With DFT (PBEsol), we obtain for BaTi₂GaO₆ in Cm a DOS within ~0.2 eV of E_F of 0.328 states/eV per atom, a spin polarisation of the electronic states near the Fermi level of 54.11 % and a maximum spin magnetic moment on a single atom of 0.402 Bohr magnetons.